Q: What does r2SCAN meta-GGA give for monoclinic MoP$_{2}$ in C2/m, No. 12 (+3% biaxial strain in the (001) plane) (remark: without LO-TO splitting)?
A: The maximum zone-center phonon frequency (no LO-TO splitting) is 427 cm^-1.

Q: What does HSE06 hybrid DFT give for AlB2-type CrB2 in P6/mmm (+0.75% biaxial strain in the (11-20) plane) (remark: without LO-TO splitting)?
A: The maximum zone-center phonon frequency (no LO-TO splitting) is 930 cm^-1.

Task: estimate the vdW-DF-cx result for orthorhombic O in Cmcm, No. 63 (at 3 GPa) (remark: without LO-TO splitting).
Answer: maximum zone-center phonon frequency (no LO-TO splitting) 1535 cm^-1

Task: estimate the DFT (PBEsol) result for tetragonal ZnLi$_{2}$SiSe$_{4}$ in I-4, No. 82 (remark: without LO-TO splitting).
Answer: maximum zone-center phonon frequency (no LO-TO splitting) 408 cm^-1

Task: estimate the HSE06 hybrid DFT result for tetragonal Li$_{2}$Ca$_{2}$SeTeF$_{2}$ in P4mm, No. 99 (remark: without LO-TO splitting).
Answer: maximum zone-center phonon frequency (no LO-TO splitting) 434 cm^-1

Task: estimate the PET-MAD-S 1.6 (machine-learned potential) result for tetragonal Zr$_{2}$Ta$_{2}$GeSi in P4mm, No. 99 (on the lattice of Ta2V2GeSi) (remark: without LO-TO splitting).
Answer: maximum zone-center phonon frequency (no LO-TO splitting) 490 cm^-1

Q: What does PET-OMat-S (machine-learned potential) give for Sr3Mg2Cu2As4 in P-3m1 (remark: without LO-TO splitting)?
A: The maximum zone-center phonon frequency (no LO-TO splitting) is 278 cm^-1.

Task: estimate the HISS result for tetragonal Al$_{3}$MgBa in I-4m2, No. 119 (remark: without LO-TO splitting).
Answer: maximum zone-center phonon frequency (no LO-TO splitting) 323 cm^-1

Task: estimate the HISS result for trigonal SnInNaF$_{6}$ in P312, No. 149 (remark: without LO-TO splitting).
Answer: maximum zone-center phonon frequency (no LO-TO splitting) 580 cm^-1

Task: estimate the PET-MAD-S 1.6 (machine-learned potential) result for rhombohedral PtV$_{4}$ in R-3m, No. 166 (remark: without LO-TO splitting).
Answer: maximum zone-center phonon frequency (no LO-TO splitting) 304 cm^-1

Q: What does r2SCAN meta-GGA give for tetragonal Al$_{5}$P$_{2}$As$_{2}$Sb in I-4m2, No. 119 (remark: without LO-TO splitting)?
A: The maximum zone-center phonon frequency (no LO-TO splitting) is 435 cm^-1.

Task: estimate the MACE-MPA-0 (machine-learned potential) result for Na2BiIO6 in Fm-3m (remark: without LO-TO splitting).
Answer: maximum zone-center phonon frequency (no LO-TO splitting) 675 cm^-1

Task: estimate the HISS result for Ta3Ni in Pm-3n (remark: without LO-TO splitting).
Answer: maximum zone-center phonon frequency (no LO-TO splitting) 292 cm^-1

Task: estimate the PET-OMAD-S (machine-learned potential) result for tetragonal Ti$_{2}$Ba$_{3}$S$_{7}$ in I4/mmm, No. 139 (remark: without LO-TO splitting).
Answer: maximum zone-center phonon frequency (no LO-TO splitting) 329 cm^-1

Q: What does PET-OMat-S (machine-learned potential) give for cubic Mg$_{3}$HgSe$_{4}$ in P-43m, No. 215 (remark: without LO-TO splitting)?
A: The maximum zone-center phonon frequency (no LO-TO splitting) is 284 cm^-1.

Task: estimate the DFT-LDA result for tetragonal Al$_{3}$In$_{2}$P$_{5}$ in I-4m2, No. 119 (at 3 GPa) (remark: without LO-TO splitting).
Answer: maximum zone-center phonon frequency (no LO-TO splitting) 465 cm^-1